Simulation summary

| Formula | System | Theory | Remark | Result |
|---|---|---|---|---|
| W(110)–O(2×1), 0.5 ML, 3-fold hollow | etch step *W + *OH + HBr(g) → *W-Br + H2O(g) (HBr turning OH into H2O; once the site has reacted with 1 HBr), 1.13 nm² slab cell | RPBE//r²SCAN+rVV10 | not checked against measurements; other bonds change too | ΔE (separated reactants → separated products) -0.58 eV; best-site net reaction energy including product desorption, relative to the separated reactants -0.60 eV; energy of reaction from the isolated reactants to the adsorbed products, without desorption -0.69 eV; E<sub>des</sub> of the gaseous product 0.10 eV |
| C<sub>2</sub>H<sub>4</sub>* → CH<sub>2</sub>CH* + H* on Si-terminated HfSi(210) (b < c < a) | - | RPBE//rev-vdW-DF2 | not checked against measurements | reaction energy with each species adsorbed separately 0.18 eV |
| reaction cyclo[CH(SiH<sub>3</sub>)CHCHCHCH]* → (Cp)* + SiH<sub>3</sub>* on Si-terminated ZrSi<sub>2</sub>(021) (axes c < a < b) | - | rev-vdW-DF2 | not checked against measurements | reaction energy with each species adsorbed separately -0.75 eV |
| reaction Rh(C2H4)2(acac)* + O* → Rh(C2H4)2* + CH3C(O)2CHC(CH3)O* on Rh(100) | acac: acetylacetonate | r²SCAN+rVV10//rev-vdW-DF2 | this method puts whole depositions too far uphill | reaction energy with each species adsorbed separately -0.17 eV |
| low-cristobalite SiO<sub>2</sub>(101) with 4.9 single silanol groups per square nanometre | reaction O-InMe(dmp)* + O3 → O-In(dmp)(OOOMe)* (oxidant's insertion; following O-H* + InMe2(dmp) → O-InMe(dmp)* + CH4; the grafted In is bonded to one O of the surface; dmp = 3-dimethylaminopropyl), in-plane supercell area 1.63 nm² | RPBE//r²SCAN+rVV10 | not checked against measurements | E(product) − E(separated reactants) -2.29 eV |
| decomposition SiI<sub>3</sub>CH<sub>3</sub>* → CH<sub>3</sub>* + SiI<sub>3</sub>* on Si/Ti-terminated C54-structured TiSi<sub>2</sub>(131) (axes a < b < c) | - | RPBE//rev-vdW-DF2 | not checked against measurements; an adsorbate has partly split | reaction energy with each species adsorbed separately -0.26 eV |
| α-AlF<sub>3</sub>(01-12) with one extra AlF<sub>3</sub> formula unit | ligand transfer F* + TiCl4 → Cl* + TiFCl3, which hands Cl to the added Al atom (originally bonded to 5 F; already with 2 Cl in place of as many F), 1.92 nm² slab cell | r²SCAN+rVV10 | not checked against measurements; a state may be metastable | net reaction energy including product desorption, relative to the separated reactants, for the lowest-energy surface form found 0.23 eV |
| reaction Al(CH3CH(CH2)CH3)(Cp)* → Al(Cp)* + CH3CH(CH2)CH3* on Al/Cu-terminated η2-CuAl(001) (axes b < c < a) | - | rev-vdW-DF2 | this method puts whole depositions too far uphill | reaction energy with each species adsorbed separately -0.18 eV |
| dimerized Si(100)-(2×1) with one terminal Si-Br bond per dimer atom | etch step (*Si)2SiBr2 + H2O(g) → (*Si)SiBr2(OH) + *SiH (H2O breaking the Si-Si back bond; once the site has reacted with 1 Br2), A<sub>cell</sub> = 1.18 nm² | rev-vdW-DF2//r²SCAN+rVV10 | not checked against measurements; includes the strain of a crowded layer; one ligand starts as a bridge to another atom; other bonds change too | energy change on forming the product from the separated reactants -1.25 eV |
| reaction HI* → H* + I* on Mo(110) precovered with 1.1 PhMe per nm² | slab cell with a surface area of 1.75 nm² | rev-vdW-DF2 | not checked against measurements | reaction energy with each species adsorbed separately -2.56 eV |
| the reaction Ru(acac)2(CO)2* + O* → Ru(acac)(CO)2* + CH3C(O)2CHC(CH3)O* on Ru(10-11) | acac: acetylacetonate | r²SCAN+rVV10//rev-vdW-DF2 | this method puts whole depositions too far uphill | reaction energy with each species adsorbed separately -0.17 eV |
| reaction Ru(Me-amd)2(CO)2* → Ru(Me-amd)2(CO)* + CO* on Al/Ru-terminated RuAl(110) | Me-amd: N,N'-dimethylacetamidinate | optB88-vdW//rev-vdW-DF2 | this method puts whole depositions too far uphill | reaction energy with each species adsorbed separately -0.69 eV |